Q: What does r²SCAN with semicore states give for an O atom (bonded to 2 In and 2 Ga at 1.88 to 2.46 Å) in amorphous In-Ga oxide (In:Ga = 2:1) (defect-free, quenched sample 7) (remark: such values missed their lab check; a learned potential made the glass)?
A: The quadrupole coupling C_Q of ¹⁷O is 3.60 MHz.